First-principles data

According to r2SCAN+D3(BJ), AgNO₂ (space group No. 44) has a calculated lowest direct bandgap of 1.734 eV.
According to GGA-PBEsol, a neutral O vacancy (next to 5 Mg and 1 Zn) in ordered Mg₀.₆Zn₀.₄O (space group No. 12) (30-atom cell) has a mean outward displacement of first-shell atoms from the defect site of -0.019 Å and a maximum host-atom displacement of 0.466 Å.